DFT results

With DFT-r2SCAN, we obtain for lutetium hafnate in No. 12 a calculated Eg of 4.60 eV. With LAK, we obtain for ZrWVN₂ in No. 9 (remark: doubtful: it includes the strain energy of another functional's geometry) a formation energy per atom of -0.85 eV atom⁻¹. With DFT-r2SCAN, we obtain for MoTa₄NbC₆ in No. 156 a near-Fermi-level density of states (DOS, window half-width ≈ 0.4 eV) of 0.370 states/eV per atom. Calculations on TaPt₂SSe₅ in No. 156 ((0001) biaxial strain, ε = +0.8%) with DFT (LDA) yield a calculated Eg of 0.00 eV.